We ran SCAN+rVV10 on Pd [Fm-3m] and found that its density of states within about 0.4 eV of the Fermi level is 1.745 states/eV per atom.
When a (1 0 1)-oriented surface of NiSc5Mg4 [P4/mmm] (12.6 Å film) is calculated with DFT (PBEsol), the work function is 3.40 eV.
We ran r2SCAN+SOC on the (010) surface of Zr2Ti3Si4 [P21/c] (6.8 Å film) and found that its work function is 3.20 eV.
When silicon on the aluminum site (site 4 of 4) in Al2InPAs2 [P3m1] (1 in 16) is calculated with HSE06 hybrid DFT (remark: doubtful), the net spin moment of the cell is 0.500 μB and the largest spin moment on one atom is 0.067 μB.